Calculated properties

crystal; symmetry; theory; result
Cu1 Sn1 Y1; P4/nmm; PET-OMat-S (machine-learned potential); "elastic stiffness c44 31.06 GPa; Hill-averaged Poisson ratio 0.281; longitudinal wave velocity of the polycrystalline aggregate 4.293 km/s; isotropic aggregate VS 2.370 km/s; elastic-constant Debye temperature TD 279.7 K"
Al4NAs2Sb; I-4; SevenNet-l3i5+D3(BJ) (machine-learned potential); "elastic stiffness c44 44.46 GPa; Hill-averaged Poisson ratio 0.354; longitudinal wave velocity of the polycrystalline aggregate 5.850 km/s; isotropic aggregate VS 2.781 km/s; elastic-constant Debye temperature TD 342.5 K"
Al3 Ga1 In4 Sb8; I-4m2; PBEsol; "elastic stiffness c44 31.53 GPa; Hill-averaged Poisson ratio 0.281; calculated Vickers hardness (empirical relation) 3.712 GPa; longitudinal wave velocity of the polycrystalline aggregate 3.941 km/s; isotropic aggregate VS 2.176 km/s; elastic-constant Debye temperature TD 228.2 K"
Cs3AgTe; P63/m; PBEsol; "elastic stiffness c44 4.43 GPa; Hill-averaged Poisson ratio 0.369; longitudinal wave velocity of the polycrystalline aggregate 1.950 km/s; isotropic aggregate VS 0.888 km/s; elastic-constant Debye temperature TD 82.95 K"
Al3 In1 N6 Sc2; P3m1; PET-MAD-S 1.6 (machine-learned potential); "elastic stiffness c44 141.5 GPa; Hill-averaged Poisson ratio 0.224; longitudinal wave velocity of the polycrystalline aggregate 9.156 km/s; isotropic aggregate VS 5.462 km/s; elastic-constant Debye temperature TD 836.1 K"
Ga3 In1 P1 Sb3; R3m; PET-OMat-S (machine-learned potential); "elastic stiffness c44 24.42 GPa; Hill-averaged Poisson ratio 0.259; calculated Vickers hardness (empirical relation) 4.047 GPa; longitudinal wave velocity of the polycrystalline aggregate 4.006 km/s; isotropic aggregate VS 2.284 km/s; elastic-constant Debye temperature TD 245.7 K"
Cu2 Y1 Zn3; P6/mmm; SevenNet-l3i5 (machine-learned potential); "elastic stiffness c44 31.11 GPa; Hill-averaged Poisson ratio 0.333; longitudinal wave velocity of the polycrystalline aggregate 4.414 km/s; isotropic aggregate VS 2.208 km/s; elastic-constant Debye temperature TD 291.2 K"
In2 Rh1; I4/mcm; MACE-MPA-0 (machine-learned potential); "elastic stiffness c44 39.07 GPa; Hill-averaged Poisson ratio 0.264; longitudinal wave velocity of the polycrystalline aggregate 3.760 km/s; isotropic aggregate VS 2.128 km/s; elastic-constant Debye temperature TD 256.6 K"
In2 La4 O1; I4/mmm; SevenNet-0 (machine-learned potential); "elastic stiffness c44 3.31 GPa; Hill-averaged Poisson ratio 0.406; longitudinal wave velocity of the polycrystalline aggregate 3.261 km/s; isotropic aggregate VS 1.296 km/s; elastic-constant Debye temperature TD 140.1 K"
ordered MgTe0.25Se0.75; P6_3mc; PET-OMat-S (machine-learned potential); "elastic stiffness c44 14.03 GPa; frequency of the highest optical mode at Γ in the computed cell 286.7 1/cm; mixing energy relative to MgTe and MgSe in the P63mc structure 9.078 meV per atom; Hill-averaged Poisson ratio 0.341; longitudinal wave velocity of the polycrystalline aggregate 4.275 km/s; isotropic aggregate VS 2.102 km/s"
C1 Cu3; R-3c; MACE-MPA-0 (machine-learned potential); "elastic stiffness c44 43.48 GPa; frequency of the highest optical mode at Γ in the computed cell 573.9 1/cm; Hill-averaged Poisson ratio 0.336; longitudinal wave velocity of the polycrystalline aggregate 4.087 km/s; isotropic aggregate VS 2.030 km/s; elastic-constant Debye temperature TD 301.6 K"
K2TeBr4I2; I4/m; PET-MAD-S 1.6 (machine-learned potential); "elastic stiffness c44 6.32 GPa; Hill-averaged Poisson ratio 0.305; longitudinal wave velocity of the polycrystalline aggregate 2.209 km/s; isotropic aggregate VS 1.170 km/s; elastic-constant Debye temperature TD 116.8 K"